Computed values

bare TiN(100) surface, reaction Mo(CO)6 → Mo(CO)5* + CO* at a full inhibitor layer of trichloro(propyl)silane (bound by Si(nPr)Cl3 → SiC3H7Cl2* + Cl*; 1.7 per nm²), less one molecule per cell,, supercell area of 1.78 nm²; optB88-vdW//r2SCAN+rVV10 (remark: not checked against measurements; its electronic state is in doubt); apparent activation energy relative to the separated reactants: -0.45 eV; activation barrier relative to the adsorbed state: 0.90 eV; ΔETS = ETS(with inhibitor) − ETS(without inhibitor), best site on each surface: 0.37 eV; ΔE, separated reactants → adsorbed products: -0.72 eV
a-HfO2 slab with 6.7 surface OH per nm², reaction O-H* + InMe3 → O-InMe2* + CH4 (InMe3 = trimethylindium) at a full inhibitor layer of (dimethylamino)trimethylsilane (bound by SiMe3(NMe2) + H* → SiC3H9* + C2H7N; 2.5 per nm²), 1.19 nm² supercell, gas pressure 10 Pa; transition-state theory on optB88-vdW//r2SCAN+rVV10 (remark: not checked against measurements; one patch of a glass that a learned potential made; with estimated vibrations); activation energy of the reaction from the adsorbed state, from the local Arrhenius slope at 250 °C: 0.49 eV; log10 of the surface reaction rate constant relative to the adsorbed state, k in s⁻¹, T = 250 °C: 8.5; log10 of the reverse rate constant in s⁻¹ at 250 °C: 0.8; decadic logarithm of the reaction probability per incident molecule at 250 °C: -6.4
Ru(0001) (clean surface), reaction C6H9* + H2O → BuCCH + OH* at a full inhibitor layer of 1-hexyne (bound by BuCCH → C6H9* + ½ H2; 6.3 per nm²), 1.57 nm² supercell, gas pressure 10 Pa; transition-state theory on optB88-vdW//r2SCAN+rVV10 (remark: r2SCAN+rVV10 missed its lab check on layers' densities and losses; a higher saddle may lie on the way; a lower path may exist); activation energy of the reaction from the adsorbed state, from the local Arrhenius slope at 250 °C: 1.25 eV; log10 of the surface reaction rate constant relative to the adsorbed state, k in s⁻¹, T = 250 °C: -2.5; decadic logarithm of the reaction probability per incident molecule at 250 °C: -16.4
amorphous SiO2 with 4.1 OH per nm², carrying the product of O-H* + Mo(MeCp)(CO)2(NO) → O-Mo(CO)2(NO)* + MeCpH, reaction Mo(CO)2(NO)* + H2 → Mo(CO)(NO)(H2)* + CO, supercell area of 1.45 nm²; HSE06-D3(BJ)//r2SCAN+rVV10 (remark: not checked against measurements; one patch of a glass that a learned potential made; the saddle may be that of another motion; the slab has a lower form); activation barrier relative to the adsorbed state: 1.52 eV; apparent activation energy relative to the separated reactants: 1.21 eV
W(110) (clean surface), reaction [C4H9S]* + MoOF4 → F* + [C4H9S]MoOF3* at a full inhibitor layer of butanethiol (bound by BuSH → C4H9S* + ½ H2; 6.1 per nm²), 1.48 nm² supercell, gas pressure 10 Pa; transition-state theory on optB88-vdW//r2SCAN+rVV10 (remark: not checked against measurements; from a constrained structure, not a true saddle; the adsorbed precursor is ionized, so this holds only at about one per cell; the top may be a constrained point on the way into the layer; with estimated vibrations); log10 of the surface reaction rate constant relative to the adsorbed state, k in s⁻¹, T = 400 °C: -5.2
Cu(111) (clean surface), reaction [C6H5FN]* + HfCl4 → Cl* + [C6H5FN]HfCl3 at a full inhibitor layer of FC6H4NH2 (bound by FC6H4NH2 → C6H5NF* + ½ H2; 5.4 per nm²), 1.48 nm² supercell, gas pressure 10 Pa; transition-state theory on optB88-vdW//r2SCAN+rVV10 (remark: not checked against measurements; a surface atom is drawn up, over an unknown barrier; no saddle was found; the products lie above the transition state; with estimated vibrations); base-10 logarithm of the per-site net rate in s⁻¹ at 150 °C, assuming no competing reactions: -15.8; base-10 logarithm of the per-site net rate in s⁻¹ at 250 °C, assuming no competing reactions: -11.7; base-10 logarithm of the per-site net rate in s⁻¹ at 350 °C, assuming no competing reactions: -9.0